{"formula": "Na₂W₆N₉", "sg": "P-62m, hexagonal", "xc": "DFT-r2SCAN", "bulk modulus K [GPa]": 185}